HfMoN2 (space group P3m1, no. 156), point defect V_Hf⁰, simulation box of 36 atoms | r²SCAN | average outward displacement of the defect's nearest neighbors: 0.060 Å | maximum displacement of a host atom from its unrelaxed position: 0.071 Å
InGaPAs (space group R3m), neutral Ga vacancy, 28-atom cell | GGA-PBEsol | average outward displacement of the defect's nearest neighbors: -0.584 Å | maximum displacement of a host atom from its unrelaxed position: 2.184 Å